Simulation summary

Calculations on Au substituting for Cu (next to 8 Cu and 4 Rh) in Rh2Cu5 [P-1] (1 in 20) with LDA yield a density of states within about 0.4 eV of the Fermi energy of 0.981 states/eV per atom.
With GGA-PBEsol, we obtain for Ga8 Mg1 Pd6 [No. 148] a bulk modulus B of 123 GPa.
With PET-OMAD-S (machine-learned potential), we obtain for ordered Zr0.5Ti1.5WSi2 [No. 38] a volume of 15.0 Å³ per atom.
With HSE, we obtain for an Y-on-Ti substitution in L12 TiPt3 [No. 221] (1 of 8 replaced) (remark: doubtful) a ΔE_sub of -0.81 eV.
Calculations on Al2 In1 N4 Y1 [No. 10] with r2SCAN+rVV10 yield a volume of 10.8 Å³ per atom.
With HISS, we obtain for a two-dimensional (2D) nanosheet of In1 Se3 Sn1 a VBM depth below vacuum of 6.46 eV.
With HSE, we obtain for the (10-10) surface of VMoSi [P-62m] (5.7 Å film) a calculated bandgap energy of 0.00 eV.
Calculations on Si substituting for As (site 2 of 3) in CuSn2As3 [Cc] (1 in 18) with HSE yield a calculated gap between the highest occupied and lowest unoccupied levels of 0.000 eV.